Simulation summary

r²SCAN predicts that an In atom (bonded to 5 O; 3.08 Å from the defect) at interstitial H (charge -1; as H on metal; nearest metals Zn at 1.8 Å, In at 1.9 Å, In at 2.8 Å, Ga at 2.8 Å and In at 3.1 Å) in low-density amorphous InGaZnO4 (5.24 g/cm³) (remark: such values missed their lab check, which had only other elements; a learned potential made the glass; usually not the lowest form at this charge) has a ¹¹⁵In NQCC (C_Q) of -227 MHz and an electric field gradient asymmetry parameter of 0.49.